The (101) facet of L10 FeNi (12.3 Å film) was studied in GGA-PBE, where its average DOS within approximately ±0.2 eV of the Fermi level equals 0.817 states/eV per atom, its spin polarization ratio near the Fermi energy equals -59.00 % and its largest on-site spin moment equals 2.803 μB.
Within SevenNet-l3i5 (machine-learned potential), HfSnSO3 (Cm) is found to have a highest zone-center phonon frequency of the computed cell of 677.5 1/cm.
Within DFT-LDA, a sheet of orthorhombic Sb2Se3 (Pnma) (1 layer) is found to have a harmonic average of the effective mass of holes over crystal directions of 0.641 mₑ.
Within PET-OMAD-S (machine-learned potential), the (010) facet of triclinic Al4Mg (P-1) (9.4 Å film) (remark: doubtful) is found to have an E_surf of 0.98 J m-2.